Computed values

Boltzmann equation in r²SCAN gives trigonal MgCd7O8 (space group P3m1, trigonal) a ratio of the best direction's lattice thermal conductivity to the worst's at 300 K by the Boltzmann equation in r2SCAN of 1.39, a lattice thermal conductivity in its worst direction at 300 K by the Boltzmann equation in r2SCAN of 5.71 W/(m K), a mean width of the phonons, as a share of their frequency, at 300 K by the Boltzmann equation in r2SCAN of 1.51 % and a mean lattice thermal conductivity in r2SCAN at 300 K of 6.45 W/(m K).
Boltzmann equation in r²SCAN+rVV10 gives tetragonal In2BiAs (space group I-42d, tetragonal) (remark: without scattering by electrons) a ratio of the best direction's lattice thermal conductivity to the worst's at 300 K by the Boltzmann equation in r2SCAN of 1.00, a lattice thermal conductivity in its worst direction at 300 K by the Boltzmann equation in r2SCAN of 4.71 W/(m K) and a mean lattice thermal conductivity at 300 K by the Boltzmann equation in r2SCAN of 4.72 W/(m K).
Boltzmann equation in r²SCAN predicts that monoclinic Ca2FeSbO6 (space group P2_1/m, monoclinic) (remark: without scattering by spins) has a ratio of the best direction's lattice thermal conductivity to the worst's at 300 K by the Boltzmann equation in r2SCAN of 1.36, a lattice thermal conductivity in its worst direction at 300 K by the Boltzmann equation in r2SCAN of 4.20 W/(m K) and a mean lattice thermal conductivity in r2SCAN at 300 K of 4.8 W/(m K).
Boltzmann equation in r²SCAN+rVV10 gives cubic InAl7As8 (space group F-43m, cubic) a ratio of the best direction's lattice thermal conductivity to the worst's at 300 K by the Boltzmann equation in r2SCAN of 1.00, a lattice thermal conductivity in its worst direction at 300 K by the Boltzmann equation in r2SCAN of 35.88 W/(m K), a mean width of the phonons, as a share of their frequency, at 300 K by the Boltzmann equation in r2SCAN of 0.33 % and a mean lattice thermal conductivity in r2SCAN with dispersion forces at 300 K of 35.9 W/(m K).